At the HSEsol level, Co incorporated on the Cu sublattice (Co_Cu) in η-Ti4Cu2O (1 in 8) shows a total spin moment ms of the cell of 10.38 μ_B and a max. atomic spin moment ms of 1.679 μ_B.
According to HSEsol, Au incorporated on the Hf sublattice (Au_Hf) (4-fold site) in tetragonal Hf3Si2 in P4/mbm (1 in 24) has a mean density of states in a window of roughly ±0.4 eV centred on EF of 0.461 states/eV per atom.
According to GGA-PBEsol, the (11-20) surface of Ti in R-3m (5.8 Å film) has a mean density of states in a window of roughly ±0.2 eV centred on EF of 1.315 states/eV per atom.
According to r2SCAN+SOC, rhombohedral Sr3Rh2Zn in R-3c (remark: doubtful: the average over energy may be far from the value at the Fermi level itself, and can even change the other way) has a mean density of states in a window of roughly ±0.4 eV centred on EF of 0.441 states/eV per atom.
According to HSEsol, the orthorhombic TiMo3(010) surface in Cmmm (4.5 Å film) (remark: doubtful) has a mean density of states in a window of roughly ±0.2 eV centred on EF of 0.836 states/eV per atom.
According to r2SCAN+D3(BJ), the orthorhombic ordered Cs0.75Na0.25Te(010) surface in Immm (12.9 Å film) has a conduction band minimum below the vacuum level of 2.81 eV.
According to MACE-MPA-0 (machine-learned potential), rhombohedral CoPd3Ni3 in R3m (remark: without LO-TO splitting) has a highest-frequency Γ mode without LO–TO splitting of 258 cm-1.
According to GGA-PBEsol, a (001) film of TaV5W6 (about 13 Å thick ({110} on the underlying cubic axes), with Nb for the outermost V) has a mean density of states in a window of roughly ±0.2 eV centred on EF of 0.776 states/eV per atom.
According to HSE06, the orthorhombic TiNbMo5(100) surface in Fmm2 (7.9 Å film) has a mean density of states in a window of roughly ±0.2 eV centred on EF of 0.766 states/eV per atom.
At the DD-RSH-CAM level, Sc substituting for Cu in CuSiO3 in Pmma (25% Sc) (remark: not the ground state) shows a calculated HOMO-LUMO gap of 3.865 eV, a total spin moment ms of the cell of 2 μ_B and a max. atomic spin moment ms of 0.891 μ_B.
At the r²SCAN level, Zn incorporated on the In sublattice (Zn_In) (next to 6 Ag and 2 In) in monoclinic Sr3Ag8In3 in C2/m (1 in 6) shows a mean density of states in a window of roughly ±0.4 eV centred on EF of 0.417 states/eV per atom.
According to LDA, the tetragonal TiVGe(001) surface in I4/mmm (20.8 Å film) has a work function of 3.78 eV.
At the HSE06 level, Zr4PtAg in P4/mmm shows a mean density of states in a window of roughly ±0.4 eV centred on EF of 0.460 states/eV per atom.
According to HSE06, the (10-10) surface of Mg2FeGa3 in P63/mmc (4.5 Å film) (remark: doubtful: it includes the strain energy of another functional's geometry) has a specific surface energy of 0.68 J m⁻².
At the r²SCAN level, rhombohedral BaRh2In in R-3m shows an E_f of -0.40 eV/atom.
At the r²SCAN level, Cd incorporated on the In sublattice (Cd_In) (site 1 of 2) in tetragonal Pd12In3Sn in P4/mmm (1 in 6) shows an energy of substitution of 0.80 eV.